Calculated properties

β-Si₃N₄(0001) with NH₂ and NH coverages of 6.0 and 6.0 nm⁻², band of the bend of NH bonded to two Si (2 modes per cell) at the reacting site before the step Ru(chd)(CO)3 → Ru(chd)(CO)2* + CO (chd = 1,3-cyclohexadiene), 1.5 nm² per periodic cell / DFT (PBEsol) (remark: such values missed their lab check in r2SCAN+rVV10) / harmonic wavenumber (intensity-weighted mean) 1189 cm-1
(2×1)-reconstructed Si(100) surface with each dimer atom capped by a single H, band of the symmetric B-Cl stretch of Cl bonded to B (mixed with the Si-B stretch of B bonded to two Cl and Si; motion of the slab's own bonds; the lower in wavenumber of 2 such; one mode per cell) at the reacting site after the step Si-H* + BCl3 → Si-BCl2* + HCl, 1.2 nm² per periodic cell / DFT (PBEsol) (remark: the product may have lower forms; less sure, as it couples to atoms that were held) / harmonic wavenumber 436 cm-1
atomic N adsorbed on Si-terminated tetragonal WSi2(112) precovered with 14.5 Si per nm², 1.24 nm² cell / rev-vdW-DF2 (remark: the search may have missed a lower arrangement of the layer) / net Bader charge on the adsorbate -2.24 e / work function change on adsorption -0.10 eV / highest harmonic wavenumber of the adsorbate 719 cm-1
the sublimation Zr2(hmds)2(NMe2)4Cl2(s) → Zr2(hmds)2(NMe2)4Cl2(g), molecular crystal, space group C2/c, 2 formula units per primitive cell / r2SCAN+rVV10//rev-vdW-DF2 (remark: the same calculation in rev-vdW-DF2 missed its lab check on differences between like compounds) / static sublimation energy (no vibrations) 172.6 kJ/mol / sublimation enthalpy at 298 K (estimated as the static energy minus 2RT) 167.6 kJ/mol
one H atom on free-standing monolayer h-BN with a six-atom hole (one ring) whose 6 rim atoms each carry one H, where it comes down on the surface / RPBE-D3(0) on r2SCAN+rVV10 geometries / net spin moment 1 μB
uncovered InP(110) surface, reaction H2 → H* + H* (dissociative adsorption), in-plane supercell area 1.47 nm² / r2SCAN+rVV10 / H-P distance at the transition state (a bond that the reaction forms) 1.71 Å / H-In distance at the transition state (a bond that the reaction forms) 1.88 Å / H-H distance at the transition state (a bond that the reaction breaks) 1.14 Å / lower bound on the transition state's imaginary frequency 1253 cm-1
gaseous SnH2(NMe2), name: (dimethylamido)dihydridotin / G0W0@ωB97X-D3(BJ)//ωB97X-D3(BJ) (remark: not checked against measurements) / binding energy of occupied level 13 (counted from the highest, with levels of like energy grouped) 15.5 eV / binding energy of occupied level 14 (counted from the highest, with levels of like energy grouped) 16.7 eV / binding energy of occupied level 15 (counted from the highest, with levels of like energy grouped) 17.0 eV / binding energy of occupied level 16 (counted from the highest, with levels of like energy grouped) 20.2 eV / binding energy of occupied level 17 (counted from the highest, with levels of like energy grouped) 23.0 eV / binding energy of occupied level 18 (counted from the highest, with levels of like energy grouped) 27.4 eV
gas-phase dissociative electron attachment e⁻ + LaH(NMe2)2 → La(NMe2)2⁻ + H / B2GP-PLYP-D3(BJ)//ωB97X-D3(BJ) (remark: not checked against measurements) / thermochemical threshold energy at 0 K 2.21 eV
aluminum arsenide, Al-on-As antisite defect, total magnetization (μB): 1 for q = -1, 0 for q = -2 / HISS (remark: such values missed their lab check) / emission width at 0 K (hole capture at charge -2) 0.21 eV
monoclinic zirconia, Au at the Zr position, charge -2, spin 1/2, about C1 symmetry, nucleus: O with 1 Au at 2.09 Å and 3 Zr at 2.09 to 2.24 Å, 2.09 Å from the atom with the most spin / DD-PBE0 on HSE06 geometries / isotropic ¹⁷O hyperfine coupling a -48.5 MHz / axial ¹⁷O hyperfine coupling b (A∥ = a + 2b) -12.7 MHz / quadrupole coupling eQVzz/h of ¹⁷O -2.87 MHz / net spin on the atom (in its Voronoi cell) 0.076 electrons
cluster of 6 Au atoms on a single layer of 1T-PtSe₂, no reaction with the surface / r2SCAN+rVV10 (remark: this method missed its lab check; the flat form isn't level) / energy of the heaped or upright form less the flat-lying form -0.01 eV
anatase (titanium dioxide), N at the O position complexed with N at the O position, charge -1, spin 1/2, about C1 symmetry, nucleus: O with 3 Ti at 1.89 to 2.02 Å, 2.8 Å from the atom with the most spin / hybrid DFT (HSE06) (remark: this charge is never the stable one) / net p spin on the atom (in its PAW sphere) 0.017 electrons
amorphous In-Ga-Zn oxide (In:Ga:Zn = 1:3:6), Ga atom (bonded to 4 O; 3.75 Å from the defect) at interstitial H (charge -1; as a hydroxyl; nearest metals Zn at 2.4 Å, Ga at 2.4 Å, Ga at 2.6 Å, Ga at 2.8 Å and Zn at 3.1 Å) / LAK on r2SCAN geometries (remark: such values missed their lab check; a learned potential made the glass; metals trap two of the electrons, and in HSE06 such forms are almost never as stable as charge +1) / quadrupole coupling C_Q of ⁷¹Ga -14.0 MHz
a Ga vacancy near the interface of SiO2 on GaN(1-100), 6.3 Å into the GaN from interface 1, at a site bonded to 4 N / TASK (remark: one site in one model; one charge is only metastable; the defect moves or rebonds away from this site; a broken-symmetry spin state; the same calculation in HSE06 missed its lab check) / transition level above valence band of GaN (+2/+1) -0.51 eV
hafnium in #194, C hopping between interstitial positions, approximately isotropic, value for the fastest direction, CH₄ and H₂ at 1 bar each, hypothetical dilute solid solution with no compound phases / r2SCAN + harmonic transition-state theory (remark: this method missed its lab check on diffusivities; beyond the dilute limit, so only a formal value) / log10 of the permeability in atoms/(m s) (100 °C) 5.5 / log10 of the permeability in atoms/(m s) (400 °C) 15.7 / log10 of the permeability in atoms/(m s) (800 °C) 20.6
V_O carrying 2 extra H atoms near the amorphous SiO₂/orthorhombic Hf₀.₅Zr₀.₅O₂(100) interface, at a depth of 0.6 Å in amorphous SiO₂ from interface 1 / hybrid DFT (HSE06) (remark: one site in one model; the passivant doesn't stay bonded at the defect; includes a wider rearrangement of the stack; this method missed its lab check) / transition level above valence band of orthorhombic Hf0.5Zr0.5O2 (+4/+2) 3.13 eV
4H-silicon carbide in #186, Cl at the C position complexed with P at the C position, lowest-energy configuration for each charge state / hybrid DFT (HSE06) (remark: not checked against measurements) / relaxation volume (charge 0) 25.8 Å³ / slope of the formation energy with tensile biaxial strain in the (001) plane (charge 0) -685 meV/% / slope of the formation energy with tensile strain under uniaxial stress along [100] (charge 0, minimum over orientations) -292 meV/% / slope of the formation energy with tensile strain under uniaxial stress along [100] (charge 0, maximum over orientations) -228 meV/%
clean Ir(111) surface, band of the antisymmetric C-H stretch of CH2 bonded to C and Zn (mixed with the antisymmetric C-H stretch of CH3 bonded to C; one mode per cell) at the reacting site before the step ZnEt* → Zn* + Et* (earlier: ZnEt2 dissociates at its bond to Et), 1.0 nm² per periodic cell / r2SCAN+rVV10 / mean length of the stretching bonds 1.095 Å
a-Al₂O₃ with OH coverage of 7.2 nm⁻², surface Al atom (bonded to 5 O; 3.6 Å below the adsorbate-free surface's top heavy atom) beside intact adsorbed Ti(OiPr)4, surface concentration Γ = 0.45 nm⁻² / PBEsol ΔSCF on r2SCAN+rVV10 geometries (remark: its lab check passed, but had no case like this; one small patch, and a learned potential made the glass; the surface is metastable, as it has a lower form; its calibration, in a metal, may not carry over; a bond of the surface opens) / core-level Al 2p3/2 binding energy (from the vacuum level of the adsorbate-free surface, calibrated to one measured line) 79.05 eV
hafnium oxide in #29, La at the Hf position complexed with La at the Hf position, charge -1, spin 1/2, about C1 symmetry, nucleus: Hf with 7 O at 2.10 to 2.15 Å, 2.13 Å from the atom with the most spin / PBEsol on HSE06 geometries (remark: this charge is never the stable one; the defect's images may have set the spin's place; the electron may be partly the host's own) / net spin on the atom (in its Voronoi cell) -0.005 electrons
Si vacancy defect near the (001) Si/Al₂O₃ interface, 0.4 Å into the Si from interface 2, the lower (001) face of Si against Al2O3, at a site bonded to 2 O + 2 Si / hybrid DFT (HSE06) (remark: one site in one model) / net spin moment (charge state -1) 1 μB / shortest distance across the vacancy, O-O (charge state -1) 3.07 Å / largest Hirshfeld spin of one atom, on Si (charge state -1) 0.56 μB
one Pb atom on a free-standing GaSe monolayer missing one Se atom from its upper face, at its adsorption site for approach from above, sheet supercell of 63 atoms / HSE06+rVV10 on r2SCAN+rVV10 geometries / highest filled level relative to the vacuum (on the atom's side) -5.49 eV / lowest empty level relative to the vacuum (on the atom's side) -4.40 eV
single tin adatom at an A-type step, with its square microfacet, on Co(0001) / r2SCAN+rVV10 / energy at the step's foot relative to the terrace -0.673 eV
amorphous In-Zn oxide (In:Zn = 1:2), Zn atom (bonded to 4 O; 3.50 Å from the defect) at interstitial H (charge +1; as a hydroxyl; nearest metals Zn at 2.4 Å, Zn at 2.5 Å, In at 2.7 Å, In at 2.7 Å and Zn at 3.0 Å) / LAK on r2SCAN geometries (remark: such values missed their lab check; a learned potential made the glass) / quadrupole coupling C_Q of ⁶⁷Zn -20.3 MHz
non-crystalline Ga-Zn oxide of metal composition Ga:Zn = 5:1, Ga atom (bonded to 4 O; to 5 O without the defect; 2.13 Å from the defect) at an O vacancy with one H 2.4 Å away (charge -1; as H on metal; the missing O was bonded to 2 Ga and 1 Zn; the metals nearest to the vacant site are Ga at 1.5 Å, Zn at 1.7 Å, Ga at 2.1 Å, Ga at 2.6 Å and Ga at 2.9 Å) / LAK on r2SCAN geometries (remark: such values missed their lab check; a learned potential made the glass; metals trap two of the electrons) / quadrupole coupling C_Q of ⁷¹Ga -24.8 MHz
loss of one H atom from adsorbed H₂O to the Rh(211) surface, leaving OH* and H*, at an oxygen precoverage of 7.5 atoms per nm², slab cell with a surface area of 1.07 nm² / optB88-vdW//rev-vdW-DF2 (remark: the same calculation in rev-vdW-DF2 missed its lab check on clean surfaces' barriers) / activation barrier from the adsorbed reactant 1.16 eV / reverse activation barrier from the separately adsorbed products 0.95 eV / energy of the transition state relative to the gas-phase reactant 0.61 eV / energy of the transition state less that on the clean surface, both relative to the gas 0.57 eV
2H-molybdenum disulfide, interstitial H, total magnetization (μB): 1 for q = 0, 0 for q = -1 / hybrid DFT (HSE06) (remark: such values missed their lab check) / relaxation energy (charge 0, from the geometry of charge -1) 0.10 eV / Huang Rhys factor (charge 0, from the geometry of charge -1) 4.6 / effective phonon energy (charge 0, along the 0/-1 configuration coordinate) 21 meV / relaxation energy (charge -1, from the geometry of charge 0) 0.13 eV / Huang Rhys factor (charge -1, from the geometry of charge 0) 5.0 / effective phonon energy (charge -1, along the 0/-1 configuration coordinate) 27 meV
O atom in an interstitial position near the boundary between orthorhombic HfO₂(100) and amorphous SiO₂, 0.1 Å into the orthorhombic HfO2 from interface 1, bonded to 4 Hf at charge +1, bonded to 3 Hf at charge -2 / hybrid DFT (HSE06) (remark: one site in one model; the defect moves or rebonds away from this site; its depth differs with its charge; this method missed its lab check) / effective correlation energy U (charge 0) 1.79 eV / effective correlation energy U (charge -1) -1.55 eV
the reaction cyclo[CH(O)CHCHCHCHCH]* + O* → cyclo[CCHCH(O)CHCHCH]* + OH* on W(110) / harmonic transition-state theory on optB88-vdW//rev-vdW-DF2 (remark: the same calculation in rev-vdW-DF2 missed its lab check on barriers) / log10 of the forward rate constant in s⁻¹ (200 °C, per site at unit coverages) -3.0 / log10 of the forward rate constant in s⁻¹ (300 °C, per site at unit coverages) -0.1 / log10 of the forward rate constant in s⁻¹ (400 °C, per site at unit coverages) 1.8 / log10 of the backward rate constant in s⁻¹ (300 °C, per site at unit coverages) 6.9
molybdenum in #229, Cl-Cl pair (Cl on Mo's site), supercell of 108 sites, pair 3.01 Å apart on sites 3.15 Å apart, no host atom adjacent to both / DFT (r2SCAN) / displacement of Cl off the lattice site (the lower of its 2 distinct values) 0.54 Å / displacement of Cl off the lattice site (the higher of its 2 distinct values) 0.68 Å
Zn/Pd(111) (single adatom, B step, triangular microfacet) / DFT (PBEsol) (remark: the same calculation in r2SCAN+rVV10 missed its lab check on barriers; the program warned about an electronic state) / hopping barrier on the upper terrace 0.125 eV / hopping barrier along the step's foot 0.300 eV / barrier for descending the step by a hop, from its upper edge 0.471 eV / Ehrlich-Schwoebel barrier by a hop (descent saddle less terrace saddle) 0.366 eV / barrier for descending the step by exchange, from its upper edge 0.333 eV / Ehrlich-Schwoebel barrier by exchange (descent saddle less terrace saddle) 0.228 eV
Hf segregant at the coincidence interface between Mo(110) and β-Si₃N₄(0001), A = 1.05 nm² per solute, coincidence lattice of 15:2 surface meshes, azimuthal rotation 19.5°, Si₃N₄ strained by 3.6% and 1.5% / DFT (r2SCAN) (remark: not checked against measurements; an idealized interface, with no sites tried inside the Si3N4; the fracture surfaces are metastable; the parted face has a broken bond, near which the guest sits; includes a transfer of charge that parted faces wouldn't have) / free-surface segregation energy from a substitutional site in bulk Mo (negative if bound) (solute on the Si3N4 fracture surface) -3.07 eV